Computed values

Calculations on orthorhombic CoSe2 with HSE yield an electronic DOS in a window of about ±0.4 eV centered on the Fermi energy of 0.594 states/eV per atom. With HSE, we obtain for As1 Bi1 La1 Ni2 in P4/nmm, No. 129 (remark: doubtful) an electronic DOS in a window of about ±0.2 eV centered on the Fermi energy of 0.338 states/eV per atom. Calculations on Cd substituting for Sn in PtPd9Sn2 in P4/mmm (1 in 4) with PET-OMat-S (machine-learned potential) yield a ΔE_sub of 0.93 eV. With OFR2, we obtain for a neutral Si_Fe center (14-fold site) in B5 Fe12 Si1 in Immm, No. 71 (36 atoms per supercell) (remark: doubtful: the cells may differ in a second way, such as a distortion that only some of them made, so their differences needn't come from the stated change) an electronic DOS in a window of about ±0.4 eV centered on the Fermi energy of 0.731 states/eV per atom, a spin polarisation in the vicinity of the Fermi level of -29.78 %, a M_tot per cell of 44.36 μ_B and a largest atomic spin magnetic moment of 2.426 μ_B. Calculations on a S_P center (site 1 of 2) in Al3 P2 Sb1 in P3m1, No. 156 (substitution level 1/18) with revTPSS (remark: doubtful: it includes the strain energy of another functional's geometry) yield a ΔE_sub of 0.18 eV. Calculations on Mg2AlNb6C3 in Cm with vdW-DF3-opt2 yield a mean atomic volume of 15.3 A^3/atom. Calculations on O4 Zr3 in Fmmm, No. 69 with v2-sregTM yield a reflectance at 589 nm of 73.18 %, a 589 nm refractive index of 1.382, an imaginary part of the refractive index at 589 nm of 3.865, a 193 nm refractive index of 2.040 and an imaginary part of the refractive index at 193 nm of 0.597. Calculations on a Ge_Ga center in F6 Fr2 Ga1 Rb1 in Fm-3m, No. 225 (substitution level 1/4) with GGA-PBEsol (remark: doubtful: the cell isn't fully relaxed) yield a ΔE_sub of 2.63 eV.